{"compound": "fluorinated (001)-oriented m-HfO₂ slab with 7.6 bridge-bonded F atoms per nm²", "system": "surface Hf atom (bonded to 4 O and 2 F, and to F of the adsorbate; 1.1 Å below the adsorbate-free surface's top heavy atom; one of 2 alike) beside reacted SiF4 (split into F3Si (on Hf and O) and F (on Hf)), coverage 0.95 per nm²", "method": "r2SCAN ΔSCF on r2SCAN+rVV10 geometries", "remark": "its lab check passed, but had no case like this; one of several forms of this termination; the surface is metastable, as it has a lower form; its calibration, in a metal, may not carry over; other products may be lower; less sure for a transition metal in a compound", "E_B(Hf 4f7/2) (adsorbate-free surface E_vac = 0, calibrated to one experimental line) [eV]": 22.82}